Relaxed structures from a DFT study of an N vacancy near the interface of amorphous Al2O3 on amorphous Si3N4

They can include metastable forms and reference structures, such as a clean host or a free molecule. Learned potentials proposed many of the starting structures, and made any amorphous part.

A periodic cell (Al52N71O78Si54, charge +1), relaxed in r2SCAN:
255
Lattice="11 0 0 0 11 0 0 0 22.616" pbc="T T T"
Si 0.884 6.194 0.14
Si 5.83 1.131 0.215
N 6.619 2.667 0.206
O 0.11 4.735 0.235
N 4.525 4.836 0.268
N 10.727 1.914 0.399
N 0.118 10.221 0.442
O 0.007 7.506 0.514
Si 5.997 4.182 0.74
Si 10.13 8.875 0.708
N 2.272 3.224 0.785
Al 2.002 9.891 0.756
Al 8.796 2.336 0.92
O 8.603 0.539 1.099
Si 3.16 1.742 1.066
N 2.195 6.037 1.204
N 1.958 0.613 1.338
Si 3.145 4.615 1.264
Si 3.324 7.321 1.422
N 6.88 9.144 1.386
Si 0.289 0.646 1.501
N 8.795 5.969 1.64
N 6.064 0.598 1.812
N 2.497 8.685 2.034
Si 7.481 10.7 1.981
N 6.422 4.626 2.337
N 9.511 8.949 2.271
N 4.725 6.995 2.404
N 4.015 1.891 2.554
Si 8.134 4.698 2.634
Si 8.757 7.4 2.62
Si 5.896 8.339 2.551
N 8.848 3.126 2.668
Si 4.887 0.413 3.047
N 3.649 4.509 2.98
N 10.89 0.334 3.139
Si 5.098 5.446 3.162
N 4.841 9.58 3.161
N 7.183 7.443 3.35
Si 3.184 9.314 3.471
Si 9.684 10.115 3.573
N 8.077 10.767 3.635
Si 3.342 2.963 3.711
N 1.593 2.616 3.945
N 9.744 7.052 3.946
N 2.813 10.988 3.897
Si 1.286 0.881 4.046
Si 8.791 3.041 4.417
N 8.439 4.919 4.429
N 5.591 0.73 4.554
Si 10.207 5.613 4.721
Si 7.228 6.39 4.716
N 5.7 5.617 4.789
Si 7.188 0.395 4.978
Si 0.617 3.598 5.027
N 2.72 8.826 5.123
N 10.061 9.443 5.131
N 7.643 2.162 5.298
N 3.963 2.785 5.34
N 10.178 2.792 5.486
Si 9.471 7.854 5.462
Si 2.683 10.529 5.59
N 1.124 0.285 5.675
Si 4.868 1.397 5.903
N 7.763 7.42 5.959
N 10.347 6.566 6.176
N 7.192 10.265 6.331
Si 10.86 10.405 6.343
Si 5.186 5.529 6.423
N 1.444 3.803 6.504
Si 2.957 7.858 6.486
N 3.785 0.292 6.619
Si 3.131 3.458 6.687
N 4.641 7.249 6.693
Si 7.16 2.901 6.817
N 9.702 0.492 7.011
N 3.761 4.965 7.035
Si 7.247 8.612 7.059
N 6.023 1.645 7.191
Si 10.011 2.146 7.189
N 1.855 6.75 7.247
N 6.27 4.387 7.26
Si 8.331 10.676 7.55
Si 0.186 6.49 7.603
N 0.455 9.427 7.609
N 8.778 9.007 7.72
N 8.611 2.883 7.824
N 3.207 8.988 7.845
N 3.441 2.536 8.109
Si 3.508 0.841 8.221
Si 0.842 3.935 8.174
Si 4.578 7.998 8.233
Si 2.935 5.845 8.257
N 0.25 2.369 8.456
N 10.664 5.074 8.508
N 6.217 8.383 8.535
Si 10.167 8.875 8.623
Si 1.833 9.647 8.634
N 2.033 0.318 8.82
Si 6.249 1.125 8.838
Si 6.039 4.08 9.048
N 10.678 7.375 8.965
N 7.599 0.06 9.052
N 2.135 4.606 9.073
N 4.748 0.508 9.378
N 3.834 6.878 9.381
Si 8.29 3.257 9.493
N 6.699 2.564 9.58
Si 3.248 3.432 9.596
N 7.509 4.83 9.586
Si 1.178 1.528 9.688
N 4.655 4.309 9.999
Si 10.568 6.061 9.978
N 9.931 9.809 9.976
Si 6.211 8.438 10.278
N 1.61 9.141 10.265
Si 8.39 10.336 10.433
N 2.324 2.454 10.629
Al 3.081 8.119 10.694
N 9.357 3.088 10.826
N 4.712 9.109 10.807
Si 7.665 5.758 10.912
O 9.202 6.241 10.934
O 6.292 6.752 10.852
Si 4.579 10.851 10.945
N 0.276 0.839 10.987
Si 0.312 10.046 10.967
Al 4.575 5.803 11.056
O 0.717 5.945 11.076
N 7.487 9.049 11.194
Si 9.842 1.608 11.57
N 8.648 0.451 11.661
O 3.244 0.106 11.918
O 3.444 6.911 11.947
N 5.675 0.438 12.121
Al 2.644 1.758 12.311
Al 9.22 4.003 12.447
O 7.666 4.984 12.443
O 10.995 9.586 12.438
O 4.97 5.161 12.798
Al 0.939 5.815 12.777
Al 7.356 0.317 12.886
Al 7.305 8.465 12.976
O 3.982 2.774 13.066
O 9.819 2.333 13.19
O 1.986 4.454 13.349
O 10.559 4.726 13.267
Al 5.348 1.775 13.424
Al 4.753 10.254 13.412
O 6.156 7.25 13.479
Al 4.294 7.275 13.485
O 1.429 1.712 13.71
O 1.156 7.206 13.715
Al 9.937 9.723 13.728
Al 6.488 5.497 13.821
O 8.879 8.267 13.805
O 7.085 1.795 13.914
Al 0.627 3.372 13.915
Al 3.68 4.406 13.931
O 3.919 8.882 13.921
O 6.616 9.855 13.89
O 8.741 10.913 14.245
O 4.481 0.611 14.485
Al 8.803 1.715 14.84
O 3.82 6.17 14.778
O 0.273 9.865 14.907
Al 0.997 0.539 15.049
Al 0.889 8.204 15.03
O 7.863 5.969 15.081
O 5.955 4.281 15.152
Al 8.819 7.419 15.402
O 8.75 3.428 15.49
O 3.387 3.674 15.649
Al 7.467 10.263 15.557
O 10.501 1.263 15.707
O 0.551 3.576 15.69
O 10.531 7.393 15.959
O 2.335 0.135 16.11
Al 4.25 0.268 16.204
Al 7.467 4.57 16.182
Al 3.108 6.765 16.244
O 2.203 8.282 16.205
O 8.101 8.769 16.329
O 8.163 0.867 16.428
O 6.024 10.693 16.436
Al 4.947 3.462 16.499
O 1.76 5.681 16.596
Al 10.067 3.575 16.654
Al 1.978 3.928 16.684
O 4.873 1.765 16.905
Al 0.175 6.292 17.185
Al 6.614 1.306 17.292
Al 2.327 9.723 17.269
Al 9.91 0.803 17.351
O 6.821 3.191 17.355
O 9.783 5.19 17.357
O 6.808 5.674 17.563
O 3.976 10.117 17.599
O 4.159 6.822 17.651
O 9.597 2.484 17.969
O 4.546 4.164 18.089
O 9.556 10.184 18.054
Al 5.855 6.972 18.224
Al 8.201 8.951 18.215
O 1.502 3.418 18.311
O 6.359 8.609 18.301
O 0.483 0.792 18.354
O 1.337 9.259 18.606
Al 5.412 10.1 18.633
Al 6.309 4.327 18.742
O 6.703 0.382 18.84
O 0.816 6.432 18.808
O 8.968 7.439 18.81
Al 9.185 5.754 19.342
Al 3.665 6.211 19.287
Al 10.967 10.271 19.274
Al 1.476 1.899 19.405
Al 9.218 3.137 19.533
Al 4.012 3.359 19.64
O 7.914 4.452 19.603
O 3.264 1.778 19.684
O 10.346 4.462 19.773
O 5.38 6.142 19.833
Al 1.103 4.799 19.905
Al 1.276 7.817 19.859
O 2.947 4.785 19.982
O 3.091 7.711 19.996
O 7.998 9.437 20.084
O 5.694 3.411 20.186
O 4.521 10.162 20.168
Al 7.892 0.276 20.291
O 9.787 0.246 20.447
O 8.114 2.067 20.362
O 10.859 8.771 20.411
Al 9.206 8.167 20.594
O 1.407 0.519 20.702
O 1.041 3.131 20.911
Al 3.323 0.341 20.951
O 9.091 6.435 21.067
Al 7.216 3.39 21.199
O 1.148 6.308 21.157
Al 4.101 8.699 21.174
O 5.916 8.086 21.46
Al 10.937 0.498 21.688
O 6.742 0.055 21.795
Al 5.34 6.333 21.831
O 2.871 9.759 21.893
O 6.843 5.254 22.21
Al 7.056 9.231 22.176
O 8.798 3.709 22.254
O 8.861 8.757 22.285
N 4.18 1.205 22.403
Al 8.732 5.458 22.489
O 3.925 7.442 22.499
Si 0.781 3.246 22.557

A periodic cell (Al52N71O78Si54, charge +2, net moment 1 μB), relaxed in r2SCAN:
255
Lattice="11 0 0 0 11 0 0 0 22.616" pbc="T T T"
Si 0.877 6.2 0.149
Si 5.805 1.135 0.173
N 6.592 2.661 0.237
O 0.107 4.737 0.244
N 4.52 4.847 0.276
N 10.74 1.923 0.409
O 0.009 7.518 0.547
N 0.11 10.232 0.45
Si 5.988 4.191 0.749
Si 10.126 8.882 0.714
N 2.276 3.227 0.79
Al 1.999 9.892 0.753
Al 8.836 2.37 0.929
O 8.592 0.588 1.098
Si 3.162 1.748 1.057
N 2.185 6.036 1.218
Si 3.142 4.62 1.267
N 1.973 0.611 1.354
Si 3.314 7.319 1.414
N 6.807 9.272 1.369
Si 0.305 0.656 1.506
N 8.808 5.977 1.641
N 5.999 0.485 1.78
N 2.492 8.684 2.034
Si 7.531 10.76 2.015
N 6.43 4.639 2.34
N 9.453 8.985 2.264
N 4.724 7 2.395
N 4.045 1.895 2.541
Si 8.142 4.707 2.636
Si 8.799 7.394 2.63
Si 5.872 8.336 2.579
N 8.858 3.139 2.675
N 3.658 4.514 2.978
N 10.913 0.334 3.142
Si 4.797 0.375 3.101
Si 5.102 5.449 3.162
N 4.829 9.555 3.192
N 7.199 7.472 3.309
Si 3.166 9.28 3.485
Si 9.697 10.134 3.589
N 8.097 10.819 3.648
Si 3.362 2.973 3.711
N 1.615 2.618 3.939
N 2.875 10.993 3.894
Si 1.315 0.888 4.043
N 9.778 7.077 3.951
Si 8.803 3.059 4.425
N 8.446 4.948 4.422
N 5.599 0.745 4.544
Si 10.223 5.63 4.728
Si 7.231 6.412 4.699
N 5.705 5.645 4.78
Si 7.192 0.43 4.997
Si 0.632 3.604 5.027
N 2.704 8.823 5.125
N 10.072 9.458 5.131
N 7.645 2.191 5.298
N 3.978 2.797 5.337
N 10.189 2.804 5.482
Si 9.476 7.874 5.478
Si 2.712 10.524 5.605
N 1.153 0.274 5.657
Si 4.883 1.415 5.907
N 7.759 7.454 5.928
N 10.34 6.577 6.187
N 7.203 10.286 6.327
Si 10.877 10.417 6.345
Si 5.193 5.548 6.423
N 1.455 3.805 6.503
Si 2.951 7.857 6.492
N 3.81 0.301 6.62
Si 3.142 3.47 6.689
N 4.643 7.266 6.686
Si 7.169 2.925 6.825
N 9.717 0.506 7
N 3.768 4.979 7.03
Si 7.247 8.631 7.054
N 6.04 1.659 7.187
Si 10.022 2.16 7.194
N 1.854 6.751 7.248
N 6.279 4.408 7.258
Si 8.348 10.688 7.547
Si 0.186 6.495 7.611
N 0.461 9.435 7.608
N 8.793 9.012 7.695
N 8.622 2.9 7.822
N 3.205 9.001 7.833
N 3.457 2.545 8.107
Si 3.52 0.852 8.225
Si 0.851 3.942 8.179
Si 4.581 8.014 8.23
Si 2.941 5.852 8.261
N 0.26 2.376 8.456
N 10.671 5.079 8.513
N 6.222 8.396 8.528
Si 10.172 8.882 8.623
Si 1.838 9.658 8.636
N 2.041 0.329 8.814
Si 6.26 1.135 8.838
N 7.61 0.068 9.045
N 10.677 7.382 8.969
Si 6.047 4.096 9.051
N 2.145 4.61 9.073
N 4.76 0.518 9.379
N 3.837 6.894 9.375
Si 8.3 3.273 9.495
N 6.709 2.578 9.572
Si 3.259 3.438 9.599
N 7.518 4.844 9.585
Si 1.185 1.534 9.692
N 4.662 4.322 9.998
Si 10.573 6.068 9.986
N 9.932 9.82 9.971
Si 6.213 8.448 10.277
N 1.612 9.151 10.264
Si 8.392 10.347 10.435
N 2.334 2.458 10.628
Al 3.083 8.128 10.697
N 9.363 3.1 10.827
N 4.713 9.12 10.798
Si 7.669 5.771 10.915
O 9.208 6.248 10.941
O 6.294 6.763 10.85
Si 4.583 10.86 10.947
N 0.28 0.846 10.988
Si 0.311 10.053 10.968
Al 4.58 5.81 11.065
O 0.726 5.952 11.077
N 7.486 9.062 11.195
Si 9.845 1.619 11.572
N 8.648 0.463 11.662
O 3.247 0.111 11.924
O 3.448 6.92 11.948
N 5.674 0.448 12.126
Al 2.642 1.765 12.317
Al 9.218 4.015 12.448
O 7.663 4.996 12.444
O 10.989 9.589 12.436
O 4.968 5.162 12.8
Al 0.937 5.821 12.781
Al 7.354 0.326 12.889
Al 7.293 8.476 12.977
O 3.977 2.779 13.073
O 9.818 2.344 13.193
O 10.555 4.738 13.271
Al 5.347 1.785 13.429
O 1.98 4.458 13.353
Al 4.737 10.268 13.413
Al 4.285 7.289 13.491
O 6.146 7.258 13.479
O 1.422 1.718 13.714
O 1.159 7.211 13.72
Al 9.928 9.73 13.724
Al 6.479 5.505 13.822
O 8.869 8.275 13.805
O 7.083 1.804 13.918
Al 0.619 3.38 13.918
Al 3.674 4.412 13.934
O 3.908 8.895 13.927
O 6.605 9.864 13.898
O 8.733 10.92 14.247
O 4.483 0.621 14.496
Al 8.795 1.724 14.839
O 3.813 6.177 14.78
O 0.26 9.871 14.909
Al 0.88 8.212 15.029
Al 0.984 0.546 15.05
O 7.851 5.976 15.086
O 5.944 4.286 15.159
Al 8.81 7.424 15.397
O 8.739 3.437 15.496
Al 7.449 10.268 15.558
O 10.489 1.27 15.715
O 0.537 3.592 15.695
O 3.376 3.679 15.656
O 10.52 7.396 15.96
O 2.319 0.143 16.116
Al 4.233 0.274 16.21
Al 7.454 4.576 16.183
Al 3.102 6.774 16.244
O 2.188 8.287 16.212
O 8.092 8.774 16.334
O 8.149 0.87 16.427
Al 4.935 3.467 16.502
O 6.011 10.683 16.468
O 1.76 5.689 16.619
Al 10.054 3.585 16.658
Al 1.967 3.934 16.686
O 4.867 1.768 16.913
Al 0.169 6.299 17.184
Al 6.606 1.315 17.295
Al 2.303 9.728 17.272
Al 9.886 0.81 17.353
O 6.815 3.194 17.364
O 9.771 5.201 17.378
O 6.803 5.679 17.576
O 3.951 10.123 17.608
O 4.156 6.832 17.654
O 9.579 2.49 17.971
O 4.543 4.171 18.096
O 9.506 10.202 18.098
Al 5.847 6.976 18.231
Al 8.18 8.95 18.206
O 1.486 3.425 18.316
O 6.358 8.614 18.326
O 0.457 0.793 18.361
O 1.304 9.261 18.608
Al 5.404 10.112 18.613
Al 6.305 4.325 18.745
O 6.707 0.387 18.845
O 0.774 6.439 18.822
O 8.944 7.462 18.839
Al 9.189 5.761 19.334
Al 3.652 6.219 19.283
Al 10.948 10.279 19.285
Al 1.462 1.905 19.397
Al 9.2 3.15 19.529
Al 4 3.366 19.639
O 7.904 4.465 19.615
O 3.252 1.782 19.678
O 10.335 4.46 19.79
O 5.361 6.16 19.849
Al 1.091 4.802 19.904
Al 1.254 7.824 19.863
O 2.933 4.794 19.983
O 3.069 7.719 19.989
O 5.682 3.417 20.2
O 7.948 9.441 20.184
O 4.522 10.162 20.165
Al 7.892 0.304 20.278
O 8.108 2.085 20.377
O 10.841 8.784 20.437
O 9.77 0.251 20.467
Al 9.196 8.161 20.612
O 1.395 0.522 20.7
Al 3.309 0.34 20.93
O 1.043 3.135 20.916
O 9.095 6.434 21.073
Al 7.202 3.4 21.215
O 1.137 6.32 21.169
Al 4.083 8.699 21.165
O 5.896 8.09 21.494
Al 10.932 0.51 21.691
O 6.729 0.092 21.78
Al 5.324 6.331 21.822
O 2.862 9.766 21.888
Al 7.069 9.276 22.057
O 6.837 5.248 22.212
O 8.784 3.714 22.279
O 8.832 8.722 22.331
N 4.162 1.208 22.384
Al 8.727 5.464 22.49
O 3.894 7.439 22.489
Si 0.788 3.256 22.556

A periodic cell (Al52N71O78Si54, charge +3), relaxed in r2SCAN:
255
Lattice="11 0 0 0 11 0 0 0 22.616" pbc="T T T"
Si 0.843 6.211 0.119
Si 5.752 1.14 0.218
N 6.554 2.679 0.169
O 0.054 4.761 0.229
N 4.416 4.835 0.217
N 10.666 1.94 0.363
N 0.107 10.266 0.449
O 0.007 7.541 0.499
Si 5.889 4.196 0.674
Si 10.124 8.892 0.69
Al 8.656 2.378 0.821
N 2.183 3.223 0.821
Al 1.97 9.963 0.859
O 8.592 0.567 1.083
Si 3.088 1.77 1.144
N 2.134 6.058 1.212
Si 3.065 4.627 1.25
N 6.882 9.161 1.314
Si 3.272 7.339 1.395
Si 0.112 0.685 1.497
N 8.723 6.017 1.577
N 1.841 0.678 1.685
N 6.029 0.597 1.804
Si 7.452 10.704 1.935
N 2.522 8.721 2.068
N 6.281 4.673 2.27
N 9.538 8.918 2.275
N 4.684 7.034 2.361
N 8.654 3.213 2.514
Si 7.961 4.791 2.512
Si 5.919 8.348 2.475
N 4.044 1.927 2.562
Si 8.764 7.393 2.609
N 3.569 4.537 2.985
Si 4.882 0.402 3.082
Si 4.997 5.493 3.124
N 10.821 0.344 3.152
N 4.958 9.556 3.219
N 7.166 7.464 3.294
Si 3.317 9.227 3.494
Si 9.672 10.095 3.556
N 8.073 10.74 3.588
Si 1.466 0.736 3.712
Si 3.415 2.983 3.723
N 1.695 2.494 3.924
N 3.047 10.944 3.885
N 9.721 6.977 3.968
Si 8.718 3.224 4.206
N 8.157 4.997 4.346
N 5.693 0.839 4.531
Si 7.076 6.471 4.663
N 10.295 3.868 4.805
N 5.565 5.687 4.756
Si 7.27 0.419 4.933
Si 9.804 5.537 4.853
Si 0.802 3.237 5.107
N 2.777 8.801 5.13
N 10.065 9.428 5.12
N 7.935 2.188 5.305
N 4.008 2.791 5.366
N 1.204 0.236 5.492
Si 9.45 7.849 5.469
Si 2.776 10.522 5.565
Si 4.951 1.413 5.905
N 7.707 7.447 5.91
N 10.225 6.483 6.228
N 7.26 10.291 6.289
Si 10.979 10.38 6.254
Si 5.166 5.508 6.409
Si 2.96 7.826 6.496
N 3.863 0.295 6.618
N 1.427 3.571 6.603
N 4.632 7.204 6.725
Si 7.298 2.915 6.801
Si 3.194 3.382 6.755
N 9.822 0.499 6.996
Si 7.252 8.623 7.043
N 3.754 4.918 7.054
N 6.154 1.661 7.152
N 6.341 4.391 7.227
N 1.841 6.688 7.232
Si 8.397 10.652 7.496
Si 0.168 6.434 7.603
N 0.519 9.431 7.569
N 8.826 8.984 7.659
N 3.225 8.966 7.837
Si 10.034 1.881 7.864
N 8.731 2.893 7.92
Si 3.595 0.795 8.239
N 3.543 2.493 8.165
Si 4.594 7.981 8.244
Si 0.862 3.887 8.311
Si 2.946 5.823 8.282
N 6.237 8.403 8.513
N 10.695 5.04 8.564
Si 10.218 8.879 8.578
Si 1.874 9.627 8.642
Si 6.334 1.131 8.813
N 0.346 2.321 8.781
N 2.123 0.293 8.876
N 10.686 7.367 8.939
N 7.714 0.096 9.005
Si 6.098 4.104 9.03
N 2.191 4.55 9.114
N 4.859 0.47 9.36
N 3.843 6.87 9.39
N 6.749 2.577 9.559
Si 8.311 3.298 9.609
Si 3.347 3.405 9.648
N 7.556 4.852 9.609
Si 1.369 1.437 9.909
N 10 9.879 9.889
N 4.726 4.334 9.989
Si 10.597 6.095 10.012
Si 6.251 8.447 10.265
N 1.632 9.108 10.264
Si 8.454 10.343 10.417
N 2.489 2.424 10.73
Al 3.118 8.118 10.717
O 6.331 6.77 10.842
N 4.753 9.109 10.797
N 9.395 3.08 10.899
Si 7.708 5.789 10.941
O 9.232 6.301 10.941
Si 0.328 9.979 10.985
Si 4.655 10.853 10.951
N 0.373 0.777 11.133
Al 4.621 5.808 11.087
O 0.763 5.973 11.082
N 7.538 9.063 11.159
Si 9.909 1.593 11.644
N 8.708 0.441 11.658
O 3.316 0.084 11.94
O 3.483 6.918 11.961
N 5.732 0.474 12.115
Al 2.761 1.744 12.434
O 10.877 9.371 12.357
Al 9.238 3.984 12.54
O 7.708 5.002 12.455
O 5.011 5.159 12.787
Al 0.989 5.819 12.788
Al 7.405 0.323 12.886
Al 7.314 8.478 12.964
O 4.063 2.801 13.113
O 9.867 2.313 13.235
O 2.042 4.461 13.345
O 10.611 4.723 13.276
Al 4.765 10.282 13.408
Al 5.422 1.798 13.455
Al 4.306 7.312 13.504
O 6.162 7.267 13.458
O 1.233 7.2 13.729
Al 9.936 9.697 13.71
O 1.488 1.729 13.757
Al 6.497 5.517 13.826
O 8.861 8.259 13.816
O 7.151 1.809 13.907
Al 0.698 3.393 13.947
O 3.928 8.916 13.927
O 6.629 9.871 13.864
Al 3.733 4.428 13.959
O 8.764 10.906 14.245
O 4.487 0.64 14.473
O 3.863 6.186 14.787
O 0.317 9.888 14.814
Al 8.832 1.711 14.869
Al 0.91 8.225 15.009
Al 1.007 0.552 15.073
O 5.941 4.271 15.13
O 7.849 5.973 15.082
Al 8.807 7.423 15.412
O 8.756 3.445 15.478
Al 7.471 10.267 15.545
O 10.507 1.254 15.729
O 0.554 3.584 15.708
O 3.375 3.686 15.651
O 10.534 7.43 15.932
O 2.34 0.138 16.126
Al 4.25 0.267 16.197
Al 7.447 4.57 16.174
Al 3.102 6.779 16.233
O 2.202 8.3 16.204
O 8.078 8.772 16.33
O 8.161 0.879 16.432
O 6.022 10.717 16.387
Al 4.931 3.456 16.492
O 1.752 5.7 16.579
Al 10.061 3.618 16.657
Al 1.981 3.95 16.701
O 4.852 1.765 16.911
Al 0.174 6.33 17.163
Al 6.592 1.302 17.277
O 6.797 3.198 17.336
O 9.765 5.241 17.339
Al 2.333 9.726 17.279
Al 9.883 0.835 17.369
O 6.773 5.692 17.551
O 3.983 10.12 17.604
O 4.125 6.857 17.656
O 9.576 2.524 17.963
O 4.515 4.179 18.063
O 9.5 10.21 18.068
Al 5.82 6.99 18.22
Al 8.15 8.974 18.203
O 1.477 3.447 18.322
O 6.324 8.63 18.316
O 0.441 0.818 18.39
O 1.3 9.288 18.592
Al 6.271 4.337 18.712
Al 5.368 10.108 18.688
O 6.668 0.381 18.831
O 0.808 6.466 18.788
O 8.94 7.485 18.801
Al 9.143 5.786 19.302
Al 3.611 6.274 19.287
Al 10.919 10.278 19.254
Al 1.44 1.935 19.42
Al 9.186 3.174 19.527
Al 3.963 3.402 19.613
O 7.872 4.476 19.579
O 3.227 1.817 19.707
O 10.309 4.506 19.753
O 5.326 6.176 19.831
Al 1.237 7.847 19.846
Al 1.069 4.831 19.882
O 2.912 4.831 19.962
O 3.044 7.776 20.003
O 7.92 9.45 20.14
O 5.646 3.432 20.159
O 4.451 10.209 20.203
Al 7.846 0.305 20.28
O 8.077 2.088 20.338
O 9.734 0.249 20.442
O 10.829 8.802 20.406
Al 9.179 8.193 20.583
O 1.38 0.575 20.75
O 0.999 3.173 20.907
Al 3.263 0.39 20.972
O 9.035 6.468 21.035
O 1.108 6.325 21.141
Al 7.156 3.409 21.15
Al 4.029 8.752 21.209
O 5.836 8.122 21.459
Al 10.882 0.515 21.667
O 6.675 0.098 21.783
Al 5.269 6.364 21.782
O 2.828 9.829 21.985
Al 7.039 9.257 22.087
O 8.731 3.746 22.185
O 6.758 5.273 22.182
O 8.862 8.788 22.277
Al 8.656 5.491 22.431
N 4.072 1.209 22.475
Si 0.718 3.276 22.542
O 3.841 7.451 22.472
